Simulation summary

formula, symmetry, system, theory, remark, result
ordered Sc0.6Al0.4N, "C2/m, No. 12", (100) in-plane biaxial strain of +3%, r²SCAN, -, conduction-band effective mass 0.39 m_e
Ge3ZrO8, "Amm2, No. 38", -, GGA-PBE, -, density 5.321 g cm⁻³; average distance from each atom to its closest neighbor 1.876 angstrom; unit cell dimension a 3.723 angstrom; lattice parameter b 6.111 angstrom; ⟨d⟩ from the Ge site to its 4 NNs 1.891 angstrom
BeCd4Se2Te3, "Cm, No. 8", +1% [001] uniaxial strain, r²SCAN, -, unit cell dimension a 22.68 angstrom; lattice parameter b 4.352 angstrom; lattice constant c 6.295 angstrom; density 5.556 g cm⁻³; average distance from each atom to its closest neighbor 2.575 angstrom; minimum first-shell coordination distance d_min of Cd 2.665 angstrom
ordered W0.5Mo0.5N, "Cc, No. 9", (001) in-plane biaxial strain of -3%, GGA-PBE, -, DOS near E_F (about ±0.4 eV) 0.425 states/eV per atom; strain-induced change in total energy 38.84 meV atom⁻¹; direction-averaged in-plane stress σ_ip (positive for tension) -21.41 GPa
Ni2NBr, P-6m2, -, r²SCAN, -, net magnetization 0.95 μ_B/atom
ordered Sn0.5Si0.5C4, "Cm, No. 8", -, PET-OMat-S (machine-learned potential), -, atomic volume 8.3 Å³/atom
NbMoSe4, Cm, -, r2SCAN+rVV10+SOC, -, calculated VBM–CBM gap 0.00 eV
ScSbSe2Te, R3m, -, LDA, -, lowest zone-center optical phonon frequency (negative if imaginary) 52.49 cm-1
TaN, P-62m, +3% biaxial strain in the (0001) plane, LDA, "doubtful: the k-mesh, or the interpolation on it, may be too coarse", DOS near E_F (about ±0.2 eV) 0.104 states/eV per atom
HfNb4C5, "R-3m, No. 166", (0001) in-plane biaxial strain of +2.4%, MACE-MPA-0 (machine-learned potential), -, strain-induced change in total energy 21.84 meV atom⁻¹; direction-averaged in-plane stress σ_ip (positive for tension) 12.22 GPa
TaW2ZrS8, "Pmm2, No. 25", -, GFN1-xTB (tight binding), -, atomic volume 17.8 Å³/atom
PtNi2Cu4, "R3m, No. 160", -1% [0001] uniaxial strain, GGA-PBE, -, atomic volume 12.3 Å³/atom